DFT results

Crystal, Case, Method, In-F distance (bond that the reaction breaks) [Å], In-F Mayer bond order (bond that the reaction breaks), Si-H distance (bond that the reaction breaks) [Å], Si-H Mayer bond order (bond that the reaction breaks), In-H distance (bond that the reaction forms) [Å], In-H Mayer bond order (bond that the reaction forms)
the reactant complex of the gas-phase ligand exchange InF3 + SiH2Cl2 → InHF2 + SiHCl2F, singlet, ωB97X-D3(BJ), 1.98, 0.66, 1.46, 0.96, 3.72, 0.00